First-principles data

| Crystal | System | Theory | Remark | Result |
|---|---|---|---|---|
| clean (110) facet of Mo | reaction SiMe3(NHSiMe3) → hmds* + H* (by N-H scission; SiMe3(NHSiMe3) = hexamethyldisilazane), 1.12 nm² periodic slab model | r2SCAN+rVV10 | - | N–H separation at the saddle point for the bond that breaks 1.46 Å; lower bound on the magnitude of the imaginary vibrational frequency at the transition state 1344 1/cm |
| Si0.5Ge0.5(100)-2×1 with one H saturating the dangling bond of each dimer atom | etch step (*Ge)2(*SiH)GeH + NF2(g) → (*Ge)2(*SiH)Ge• + NHF2(g) (NF2• taking H), lateral cell size: 1.22 nm² | r2SCAN+rVV10 | one random arrangement of the alloy | N-H distance at the transition state (a bond that the reaction forms) 1.47 Å; germanium–hydrogen separation in the transition state for the bond that breaks 1.68 Å; ν_imag(TS) (lower bound) 1005 1/cm |